DFT results

Formula & Symmetry & System & Functional & Result \\
\hline
B8 barium oxide & - & (0001)-plane biaxial strain: +1% & PBE+D3(BJ) & energy relative to the unstrained cell 1.931 meV/atom; mean in-plane stress, positive in tension 1.560 GPa \\
hexagonal NaMg14Ta & P-6m2 & - & GGA-PBEsol & energy of formation 0.14 eV/atom \\
wurtzite MgO & P63mc & on the lattice of ZnO & BLYP+D3(BJ) & lowest optical phonon at the zone centre (negative if imaginary) 181.6 cm⁻¹ \\
cubic K3W4O12 & Im-3m & at 8 GPa & GGA-PBEsol & lattice constant a 7.688 Å; density 7.635 g/cm³; mean distance to the nearest neighbour 2.046 Å \\